Calculated properties

Cmcm CsCuO(100) on R3m CsGeI3(11-20) by r2SCAN+rVV10 → work of separation 0.200 J/m^2, shortest interatomic distance across the interface 3.21 Å, interface dipole potential -1.41 eV
Fm-3m K2S(110) on Fd-3m Si(110), fit 3 by r2SCAN+rVV10 → work of separation 0.941 J/m^2, shortest interatomic distance across the interface 2.17 Å, interface dipole potential -2.90 eV
zinc-blende zinc telluride (100)/cubic barium stannate (100) interface, coincidence cell 3 by r2SCAN+rVV10 → work of separation 1.11 J/m^2, shortest interatomic distance across the interface 2.07 Å, interface dipole potential 0.659 eV
cubic magnesium selenide (100)/tetragonal barium titanate (100) interface, coincidence cell 3 by r2SCAN+rVV10 → work of separation 0.786 J/m^2, shortest interatomic distance across the interface 2.05 Å, interface dipole potential 0.238 eV
P-31m BaSb2O6(10-12) on Fm-3m AgCl(100) by r2SCAN+rVV10 → work of separation 0.738 J/m^2, shortest interatomic distance across the interface 2.23 Å, interface dipole potential 0.842 eV
cubic zinc aluminate (110)/cubic lead telluride (110) interface by r2SCAN+rVV10 → work of separation 0.705 J/m^2, shortest interatomic distance across the interface 2.29 Å, interface dipole potential 1.11 eV
trigonal SrMg2N2(0001)/hexagonal molybdenum diselenide (0001) interface by r2SCAN+rVV10 → work of separation 0.517 J/m^2, shortest interatomic distance across the interface 2.82 Å, interface dipole potential -0.729 eV
hexagonal ruthenium(10-10)/orthorhombic strontium bismuth tantalate (110) interface by r2SCAN+rVV10 (remark: this method failed a lab check: work of separation) → work of separation 1.60 J/m^2
cubic strontium sulfide (100)/rhombohedral RbLaO2(10-14) interface by r2SCAN+rVV10 → work of separation 0.398 J/m^2, shortest interatomic distance across the interface 2.49 Å, interface dipole potential 0.769 eV
Fm-3m Pd(100) on R-3m CuRhO2(01-12) by r2SCAN+rVV10 (remark: this method failed a lab check: work of separation) → work of separation 2.34 J/m^2
gold(001)/magnesium fluoride (110) by r2SCAN+rVV10 (remark: this method failed a lab check: a work of adhesion's change between two substrates) → work of separation 0.490 J/m^2, work of adhesion (capped at twice the metal surface energy) 0.487 J/m^2, contact angle (CA) 131 °
I4122 CdAs2(100) on R-3c Al2O3(0001) by r2SCAN+rVV10 → work of separation 0.910 J/m^2, shortest interatomic distance across the interface 2.32 Å, interface dipole potential 1.38 eV
cubic strontium telluride (100)/rhombohedral Ba2NF(0001) interface by r2SCAN+rVV10 → work of separation 0.802 J/m^2, shortest interatomic distance across the interface 2.31 Å, interface dipole potential 0.303 eV
tetragonal strontium molybdate (001)/defect chalcopyrite zinc aluminum selenide (100) interface by r2SCAN+rVV10 → work of separation 0.216 J/m^2, shortest interatomic distance across the interface 3.10 Å, interface dipole potential 0.495 eV
orthorhombic barium iodide (001)/perovskite yttrium chromite (110) interface by r2SCAN+rVV10 → work of separation 0.964 J/m^2, shortest interatomic distance across the interface 2.44 Å, interface dipole potential 0.184 eV
Ibam SiSe2(010) on Cmcm Sr2Ta2O7(010) by r2SCAN+rVV10 → work of separation 0.271 J/m^2, shortest interatomic distance across the interface 3.08 Å, interface dipole potential -0.445 eV
orthorhombic Ir2Si(001)/β-W(100) interface, coincidence cell 2 by r2SCAN+rVV10 → work of separation 5.55 J/m^2, shortest interatomic distance across the interface 2.45 Å, contact potential -0.214 eV
hexagonal magnesium(0001)/hexagonal niobium disilicide (0001) interface by r2SCAN+rVV10 → work of separation 1.98 J/m^2, shortest interatomic distance across the interface 2.63 Å, contact potential -0.280 eV
Im-3m Li(110) on Aem2 Ta3S2(010) by r2SCAN+rVV10 → work of separation 1.40 J/m^2, shortest interatomic distance across the interface 2.27 Å, contact potential -1.64 eV
copper(111)/rutile-type silica(100) by r2SCAN+rVV10 (remark: this method failed a lab check: a work of adhesion's change between two substrates) → work of separation 0.370 J/m^2, work of adhesion (capped at twice the metal surface energy) 0.370 J/m^2, contact angle (CA) 143 ° [experiment: Cu on SiO2: work of adhesion 0.5 J/m² (1423 K, liquid metal, contact angle)]
tetragonal Nb21S8(110)/hexagonal Pt2B(0001) interface by r2SCAN+rVV10 → work of separation 4.97 J/m^2, shortest interatomic distance across the interface 2.33 Å, contact potential -1.83 eV
tetragonal barium titanate (100)/rock-salt lithium fluoride (100) interface by r2SCAN+rVV10 → work of separation 1.32 J/m^2, shortest interatomic distance across the interface 2.10 Å
orthorhombic germanium selenide (100)/rhombohedral KErS2(10-14) interface by r2SCAN+rVV10 → work of separation 0.420 J/m^2, shortest interatomic distance across the interface 2.70 Å, interface dipole potential 0.456 eV
Fm-3m Au(100) on Fm-3m BaSe(100) by r2SCAN+rVV10 (remark: this method failed a lab check: work of separation) → work of separation 0.954 J/m^2
rhodium(001)/Zr-terminated calcium zirconate (010) by r2SCAN+rVV10 (remark: this method failed a lab check: a work of adhesion's change between two substrates) → work of separation 1.77 J/m^2, work of adhesion (capped at twice the metal surface energy) 1.77 J/m^2, contact angle (CA) 115 °
trigonal CaMg2Bi2(0001)/hexagonal CaAgP(10-10) interface by r2SCAN+rVV10 → work of separation 1.34 J/m^2, shortest interatomic distance across the interface 2.55 Å, interface dipole potential -0.211 eV
cubic ZrMo2(110)/bcc chromium(110) interface by r2SCAN+rVV10 → work of separation 4.35 J/m^2, shortest interatomic distance across the interface 2.62 Å, contact potential -0.574 eV
fcc copper(111)/tetragonal palladium sulfide (110) interface by r2SCAN+rVV10 (remark: this method failed a lab check: work of separation) → work of separation 1.65 J/m^2
pyrochlore gadolinium stannate (110)/perovskite gadolinium orthogallate (100) interface by r2SCAN+rVV10 → work of separation 1.20 J/m^2, shortest interatomic distance across the interface 2.12 Å, interface dipole potential -0.570 eV
chalcopyrite copper indium telluride (110)/wurtzite-derived Mg2PN3(100) interface by r2SCAN+rVV10 → work of separation 0.464 J/m^2, shortest interatomic distance across the interface 2.25 Å, interface dipole potential 0.984 eV
bcc sodium(100)/α-MoB(001) interface by r2SCAN+rVV10 → work of separation 0.999 J/m^2, shortest interatomic distance across the interface 2.50 Å, contact potential -1.98 eV
fcc palladium(100)/cubic TmMg(100) interface by r2SCAN+rVV10 → work of separation 4.63 J/m^2, shortest interatomic distance across the interface 2.37 Å, contact potential 2.00 eV